Calculated properties

Formula, Symmetry, System, Theory, Remark, Result
Rb2K2Sr3CaBi4, Fmm2, -, DFT (PBEsol), -, shear modulus (Hill average) 6.78 GPa; Young's modulus (Hill average) 17.64 GPa; Poisson's ratio (Hill average) 0.302; longitudinal speed of sound in a polycrystal 2.350 km/s; transverse speed of sound in a polycrystal 1.252 km/s
BeNaAs, P-6m2, -, DFT-LDA, without LO-TO splitting, top optical phonon 604 cm⁻¹
MgCa3O4, Cmmm, +0.8% axial strain in the [001] direction, DD-RSH-CAM, -, calculated band gap 7.3 eV
ZnHg2CdTe4, P-4m2, -1% isotropic strain within the (110) plane, Stillinger-Weber (force field), -, volume 32 Å³ per atom